crystal & space group & functional & formation energy [eV/atom] \\
\hline
ZrSnSe4 & Imm2 & r2SCAN+rVV10 & -0.95 \\